Computed values

crystal & system & method & remark & result \\
\hline
dissociation of adsorbed CH3CHC into adsorbed CH2CHC and H on Ru(10-15) & - & rev-vdW-DF2 & - & C-H distance in the transition state (breaking bond) 1.44 Å; magnitude of the transition state's imaginary frequency (rigid slab) 788 cm-1; net Bader charge on the adsorbate in the transition state -0.68 e; zero-point correction to the forward barrier -0.09 eV \\
4H-SiC & point defect N_i, total magnetic moment 1 μB for q = 0 and 0 μB for q = -1, metastable configuration at q = 0 & HISS + one-dimensional multiphonon theory with HSE06 coupling & one vibration describes it poorly; other routes probably dominate; depends on where the coupling is taken; such values missed their lab check badly, and real capture can be far faster & direct multiphonon capture cross-section at 300 K (hole capture at charge -1) 1.8e-18 cm² \\
(2×2)-O_fcc/Ir(111) at θ_O = 0.25 & S atom (bonded to 3 Ir of the surface) of adsorbed atomic S, adsorbed at an areal density of 0.98/nm² & r²SCAN ΔSCF on r²SCAN+rVV10 geometries & - & core-level S 2p3/2 binding energy (from the Fermi level, calibrated to one measured line) 161.95 eV \\
an isolated pair of neutral Be atoms & lowest electronic state found, head-on collision, by centre-of-mass energy & scalar-relativistic CCSD(T) & not checked against measurements & distance of closest approach (at 1000 eV) 0.1267 Å; distance of closest approach (at 3000 eV) 0.0567 Å \\